Simulation summary

| formula | symmetry | method | result |
|---|---|---|---|
| Li2Ga2Se3Te | C2 | HSE | lowest optical phonon at the zone centre (negative if imaginary) 67.86 cm⁻¹ |
| TiW3CN3 | Amm2 | GGA-PBEsol | phonon-limited resistivity at 300 K 22.7 μΩ cm |